Simulation summary

With SCAN, we obtain for LaNi (R-3m) a N(E) within ~0.2 eV of EF of 1.146 states/eV per atom and a ⟨vF⟩ of 2.621 10⁵ m/s.

With DFT (LDA), we obtain for Al3 Ga1 In1 N5 (Imm2, #44) a cell volume per atom of 11.3 A^3/atom.

With vdW-DF-C09, we obtain for BaPtWO6 (P312) a calculated lowest direct band-gap energy E_dir of 1.685 eV.

Calculations on Hg1 Pb4 S1 Te4 (R3m, #160) with DFT-PBEsol yield a softest optical mode frequency at q = 0 (negative if unstable) of 30.52 1/cm.